DFT results

a V_O–H complex near the a-Al$_{2}$O$_{3}$/bixbyite In$_{2}$O$_{3}$(001) interface (at a depth of 0.1 Å in amorphous Al$_{2}$O$_{3}$ from interface 1) was studied in r2SCAN (remark: one site in one model; one charge is only metastable; the passivant doesn't stay bonded at the defect; the same calculation in HSE06 missed its lab check), where its ε(+3/+2) − E$_{VBM}$ of bixbyite In$_{2}$O$_{3}$ equals 1.75 eV and its ε(+3/+1) − E$_{VBM}$ of bixbyite In$_{2}$O$_{3}$ equals 1.69 eV.